DFT results

According to PET-MAD-S 1.6 (machine-learned potential), Sn5Ge2Si3 (Imm2) has a Hill shear modulus of 28.13 GPa, a polycrystalline Young's modulus (Hill) of 72.07 GPa, a Poisson's ratio (Voigt–Reuss–Hill average) of 0.281, a Vickers hardness predicted by an empirical model of 4.247 GPa, a polycrystalline longitudinal sound velocity of 4.336 km/s and a transverse wave speed cT in a polycrystalline solid of 2.393 km/s.

At the rVV10 level, MoVSe2Te2 (P3m1) shows an enthalpy of formation of -0.40 eV/atom.

At the PBEsol level, Sb2Ti4O11 (C2/m) shows an enthalpy of formation of -2.57 eV/atom.

At the PET-OMAD-S (machine-learned potential) level, KLiMgS2 (I-4m2) shows a V/N of 21.7 Å³ per atom.

According to HSE06, Au2Ag3 (C2/m) has a softest optical mode frequency at q = 0 (negative if unstable) of 74.96 cm-1.

At the r2SCAN+D3(BJ) level, TiMoS2Te2 (P3m1) (under +1.5% shear between [11-20] and [0001]) shows an average DOS within approximately ±0.2 eV of the Fermi level of 0.255 states/eV per atom, an E_strain of 0.166 meV per atom and a shear stress σs of 0.154 GPa.

At the r2SCAN level, ScCu2GaO4 (P-3m1) (at 4 GPa) shows a unit-cell parameter a of 3.065 Å, a lattice parameter c of 11.41 Å, a ρ of 5.469 g/cm³, an avg. NN distance rNN of 1.882 Å, a minimum first-shell distance around O of 1.822 Å and a largest O–ligand distance in the first coordination shell of 2.017 Å.

At the HSE06 level, ZrNbW2C2 (Pm) (remark: doubtful: it includes the strain energy of another functional's geometry) shows an enthalpy of formation of -0.40 eV/atom.

According to optB86b-vdW, TiZn2 (P-3m1) has an average DOS within approximately ±0.2 eV of the Fermi level of 0.612 states/eV per atom.

At the HSE06 level, In3GaPSb3 (R3m) (1 GPa) shows a computed energy band gap of 0.00 eV.

According to rMS-RPBEl, Ba2As (I4/mmm) has an average DOS within approximately ±0.2 eV of the Fermi level of 0.544 states/eV per atom.

According to r2SCAN, RbKNa2Se2 (P4mm) has a softest optical mode frequency at q = 0 (negative if unstable) of 68.65 cm-1, a ⟨ε∞⟩ of 3.544, a long-wavelength index of refraction (isotropic average) of 1.883 and an optical birefringence (extraordinary minus ordinary) of -0.003.